Simulation summary

a-HfO2 with a surface OH coverage of 6.7 per nm², reaction [C4H9O3P]H* + Ru(EtCp)2 → [C4H9O3P]Ru(EtCp)* + EtCpH (Ru(EtCp)2 = bis(ethylcyclopentadienyl)ruthenium) at a full inhibitor layer of butylphosphonic acid (bound by BuPO3H2 + OH* → PC4H10O3* + H2O; 3.3 per nm²), less one molecule per cell,, surface cell area 1.19 nm², p = 10 Pa / transition-state theory on r²SCAN+rVV10 (remark: not checked against measurements; from a constrained structure, not a true saddle; one patch of a glass that a learned potential made; with estimated vibrations) / log10 of the pre-exponential factor for the reaction from the adsorbed state in s⁻¹ at 250 °C 12.2 / log k (base 10, k in s⁻¹) for the surface reaction from the adsorbed state at 250 °C -15.4
a-Al2O3 with a surface OH coverage of 7.2 per nm², reaction HCOOH → O2CH* + H* (by O-H scission), surface cell area 1.11 nm², p = 10 Pa / transition-state theory on r²SCAN+rVV10 (remark: this method missed its lab check on sticking probabilities; includes a surface proton's move; one patch of a glass that a learned potential made; the slab has a lower form; with estimated vibrations) / log10 of the pre-exponential factor for the reaction from the adsorbed state in s⁻¹ at 250 °C 13.1 / log k (base 10, k in s⁻¹) for the surface reaction from the adsorbed state at 250 °C 10.9
SiOCH, modeled as methylated amorphous SiO2 with 2.8 Si-CH3 and 1.4 OH per nm², reaction O-H* + CoCp(CO)2 → O-Co(CO)2* + CpH (CoCp(CO)2 = dicarbonyl(cyclopentadienyl)cobalt) at a full inhibitor layer of bis(dimethylamino)dimethylsilane (bound by SiMe2(NMe2)2 + H* → SiC4H12N* + C2H7N; 0.7 per nm²), surface cell area 1.45 nm², p = 10 Pa / transition-state theory on r²SCAN+rVV10 (remark: not checked against measurements; one patch of a glass that a learned potential made; the slab may have a lower form; with estimated vibrations) / log10 of the pre-exponential factor for the reaction from the adsorbed state in s⁻¹ at 250 °C 12.3 / log k (base 10, k in s⁻¹) for the surface reaction from the adsorbed state at 250 °C -7.2
bare (0001) face of ruthenium, reaction [C6H5N]H* + AlEt3 → [C6H5N]AlEt2* + C2H6 (AlEt3 = triethylaluminium) at a full inhibitor layer of aniline (bound by aniline → C6H6N* + ½ H2; 1.9 per nm²), surface cell area 1.57 nm², p = 10 Pa / transition-state theory on r²SCAN+rVV10 (remark: not checked against measurements; a higher saddle may lie on the way; with estimated vibrations) / log10 of the pre-exponential factor for the reaction from the adsorbed state in s⁻¹ at 250 °C 13.0 / log k (base 10, k in s⁻¹) for the surface reaction from the adsorbed state at 250 °C 1.9
bare W(110), reaction [C5H14NSi]* + TaCl5 → Cl* + [C5H14NSi]TaCl4* at a full inhibitor layer of (dimethylamino)trimethylsilane (bound by SiMe3(NMe2) → SiC5H14N* + ½ H2; 2.0 per nm²), 1.48 nm² cell, gas at 10 Pa / transition-state theory on r²SCAN+rVV10 (remark: not checked against measurements; an unconfirmed saddle; its electronic state is in doubt; with estimated vibrations) / log10 of the pre-exponential factor for the reaction from the adsorbed state in s⁻¹ at 400 °C 13.2 / log k (base 10, k in s⁻¹) for the surface reaction from the adsorbed state at 400 °C 7.5
bare (111) face of copper, reaction Ru(EtCp)2 → Ru(EtCp)* + EtCp* (Ru(EtCp)2 = bis(ethylcyclopentadienyl)ruthenium) at a full inhibitor layer of 1,3-dimethylimidazol-2-ylidene (bound by IMe → C5H7N2* + ½ H2; 3.4 per nm²), surface cell area 1.48 nm², p = 10 Pa / transition-state theory on r²SCAN+rVV10 (remark: not checked against measurements; a surface atom is drawn up, over an unknown barrier; from a constrained structure, not a true saddle; with estimated vibrations) / log10 of the pre-exponential factor for the reaction from the adsorbed state in s⁻¹ at 250 °C 13.9 / log k (base 10, k in s⁻¹) for the surface reaction from the adsorbed state at 250 °C -26.1
amorphous Si3N4 with 4.3 NH2 and 4.3 NH per nm², carrying the product of N-H* + MoOF4 → N-MoOF3* + HF, reaction MoOF3* + H2 → MoHF3(OH)*, 1.16 nm² cell, gas at 10 Pa / transition-state theory on r²SCAN+rVV10 (remark: not checked against measurements; its edge-sharing tetrahedra may be unusually reactive; one patch of a glass that a learned potential made; the slab has a lower form; with estimated vibrations) / log10 of the pre-exponential factor for the reaction from the adsorbed state in s⁻¹ at 250 °C 11.9 / log k (base 10, k in s⁻¹) for the surface reaction from the adsorbed state at 250 °C -9.8
clean TiN (100) facet, reaction Ru(dmbd)(CO)3 → Ru(CO)3* + dmbd* (Ru(dmbd)(CO)3 = tricarbonyl(2,3-dimethylbutadiene)ruthenium) at a full inhibitor layer of ethanol (bound by EtOH → C2H5O* + ½ H2; 6.7 per nm²), less one molecule per cell,, surface cell area 1.78 nm², p = 10 Pa / transition-state theory on r²SCAN+rVV10 (remark: not checked against measurements; a structure isn't fully relaxed; from a constrained structure, not a true saddle; its electronic state is in doubt; with estimated vibrations) / log10 of the pre-exponential factor for the reaction from the adsorbed state in s⁻¹ at 250 °C 11.1 / log k (base 10, k in s⁻¹) for the surface reaction from the adsorbed state at 250 °C -11.5
bare (110) face of molybdenum, reaction MoOCl4 → MoOCl3* + Cl* at a full inhibitor layer of bis(dimethylamino)dimethylsilane (bound by SiMe2(NMe2)2 → SiC6H17N2* + ½ H2; 2.0 per nm²), less one molecule per cell,, surface cell area 1.54 nm², p = 10 Pa / transition-state theory on r²SCAN+rVV10 (remark: not checked against measurements; with estimated vibrations) / log10 of the pre-exponential factor for the reaction from the adsorbed state in s⁻¹ at 400 °C 13.2 / log k (base 10, k in s⁻¹) for the surface reaction from the adsorbed state at 400 °C 12.5